DFT results

optB86b-vdW gives an antiparallel bilayer of CdI2-type ZnBr2 sliding from AbC AcB to AbC BaC stacking (stacking listed bottom to top, anions in uppercase) (remark: not checked against measurements; sensitive to the choice of valence shells) a layer-layer binding energy of 16.89 meV Å⁻², a barrier height along the sliding path of 11.64 meV per unit cell, an activation energy per unit area for layer sliding of 0.964 meV Å⁻² and an interlayer shear strength of 223 MPa.
r²SCAN+rVV10 gives 1L-ZrS2 on polar 1L-In2Te3 (α-In2Se3 type) (√3×√3 polar layer rotated 30° and strained to the 2×2 ZrS2 lattice, octahedrally coordinated side toward the overlayer, polarization away from it) (remark: not checked against measurements) a layer-layer binding energy of 13.56 meV Å⁻², an interlayer gap Δz between the interfacial atomic planes of 3.440 angstrom, an electric potential of the vacuum above relative to the vacuum below of -1.175 V and a sheet density of electrons donated to ZrS2 by the polar layer of 4.32 ×10¹² cm⁻².
rev-vdW-DF2 gives a bilayer of α-In2Se3-type In2S3 (fourfold side down) on α-In2Se3-type In2S3 (fourfold side up) sliding from AcBbA BcCaB to AcBbA CaAbC stacking (under -2% biaxial strain, stacking listed bottom to top, anions in uppercase) (remark: not checked against measurements; a layer's own planes slip at some shifts, so it may keep its form only by symmetry; this method probably binds layers somewhat too strongly) a layer-layer binding energy of 15.79 meV Å⁻².
LDA predicts that a bilayer of GaSe-type Ga2SSe (S-Ga-Ga-Se from the bottom) on PtSe2 sliding from AbC AccA to AbC BaaB stacking (sites lettered from the bottom, anions in capitals, strained to a common lattice) (remark: not checked against measurements; the LDA lacks long-range dispersion) has an interlayer binding energy (in AbC BaaB stacking) of 10.68 meV/Å².
rev-vdW-DF2 gives a PtSSe (Se-Pt-S from the bottom) on ZrS2 bilayer sliding from AbC AbC to AbC BcA stacking (anion positions in capital letters, lowest plane first, strained to remove the lattice mismatch) (remark: not checked against measurements; sensitive to the choice of valence shells) an E_b (AbC AbC) of 20.35 meV Å⁻², a ΔE_slide out of AbC AbC stacking of 31.83 meV per unit cell, a sliding barrier per area out of AbC AbC stacking of 2.770 meV Å⁻², a sliding energy barrier from AbC BcA stacking of 6.13 meV per unit cell and a maximum interlayer shear stress for sliding out of AbC AbC stacking of 570 MPa.
optB86b-vdW gives a 4-layer stack of BN in Ab Ba Ac Ca stacking (sites lettered from the bottom, anions in capitals) (remark: not checked against measurements; this method probably binds layers somewhat too strongly) an E_b per interface of 25.22 meV Å⁻².
LDA predicts that 6-layer WSe2 with AbA BcB AbA BcB CaC BcB stacking (stacking listed bottom to top, anions in uppercase) (remark: not checked against measurements; the LDA lacks long-range dispersion) has an E_b per interface of 12.44 meV Å⁻².
optB86b-vdW predicts that a 5-monolayer MoSe2 film with AbA CaC AbA CaC AbA stacking order (stacking listed bottom to top, anions in uppercase) (remark: not checked against measurements; sensitive to the choice of valence shells) has an E_b per interface of 24.97 meV Å⁻².